Computed values

bare (110) face of tungsten, reaction Mo(C6H6)2 → Mo(C6H6)* + C6H6* at a full inhibitor layer of acetic acid (bound by AcOH → C2H3O2* + ½ H2; 7.4 per nm²), less one molecule per cell,, cell footprint 1.48 nm² | r2SCAN+rVV10 (remark: not checked against measurements; a lower path may exist; a structure isn't fully relaxed; a surface atom is drawn up, over an unknown barrier; from a constrained structure, not a true saddle; the inhibitors move aside, over an unknown barrier) | ΔE_TS (vs. separated reactants): 8.50 eV | increase in TS energy caused by the inhibitor, relative to the uninhibited surface, each at its best site: 12.20 eV
amorphous SiO2 with 4.1 OH per nm², reaction [C4H12NSi]* + Mo(CO)6 → [C4H12NSi]Mo(CO)5* + CO at a full inhibitor layer of bis(dimethylamino)dimethylsilane (bound by SiMe2(NMe2)2 + H* → SiC4H12N* + C2H7N; 2.1 per nm²), less one molecule per cell,, 1.45 nm² cell | rev-vdW-DF2//r2SCAN+rVV10 (remark: not checked against measurements; an unconfirmed saddle; one patch of a glass that a learned potential made; the reference layer relaxed to a lower form; the slab has a lower form) | ΔE_TS (vs. separated reactants): 1.26 eV | activation barrier relative to the adsorbed state: 1.76 eV
bare (0001) face of ruthenium, reaction MoCl5 → MoCl4* + Cl* at a full inhibitor layer of acetylacetone (enol) (bound by Hacac → C5H7O2* + ½ H2; 2.5 per nm²), cell footprint 1.57 nm² | rev-vdW-DF2//r2SCAN+rVV10 (remark: not checked against measurements; from a constrained structure, not a true saddle; its electronic state is in doubt; the inhibitors move aside, over an unknown barrier; the top may be a constrained point on the way into the layer) | ΔE_TS (vs. separated reactants): -0.82 eV | increase in TS energy caused by the inhibitor, relative to the uninhibited surface, each at its best site: 4.26 eV